{"formula": "CaAs2", "sg": "Cmcm, orthorhombic", "xc": "hybrid DFT (HSE06)", "remark": "doubtful: it includes the strain energy of another functional's geometry", "energy relative to the P21/m structure [meV/atom]": 72.18}